Computed values

| formula | symmetry | system | theory | remark | result |
|---|---|---|---|---|---|
| TiMoN2 | C2/m | vanadium substitutional on Mo (site 3 of 3), on 1 of 8 sublattice sites | GGA-PBEsol | - | a-axis length 9.799 angstrom; cell length b 5.654 angstrom; unit-cell parameter c 5.504 angstrom; average distance from the dopant site to its 6 nearest neighbors 2.086 angstrom; change in average atomic volume -0.789 % |
| C15b Be5Au | - | Si substitutional on Be (6-fold site), doped with 5% silicon | GGA-PBE | - | density of states within about 0.4 eV of the Fermi energy 0.174 states/eV per atom |
| In4Ga2P3As3 | Cm | neutral P-on-Ga antisite (next to 1 As and 3 P), 36-atom cell, from the pure elements | GGA-PBEsol | - | energy of formation 2.20 eV |
| WMo2Si6 | Immm | (010) surface, 7.8 Å film | RPBE | doubtful: it includes the strain energy of another functional's geometry | specific surface energy 2.22 J/m² |
| FePd | R-3m | (11-20)-oriented surface, slab thickness = 8.0 Å | DFT-LDA | - | E_vac − EF 4.57 eV |
| Zr2CSe | R-3m | neutral N interstitial, 28-atom cell | GGA-PBEsol | - | density of states within about 0.4 eV of the Fermi energy 0.311 states/eV per atom |
| Si3GeSn2 | P3m1 | - | SevenNet-0 (machine-learned potential) | - | softest optical mode frequency at q = 0 (negative if unstable) 28.54 cm^-1 |
| Cu3In2AlO6 | C2/m | - | MACE-MPA-0 (machine-learned potential) | - | compression modulus 128 GPa |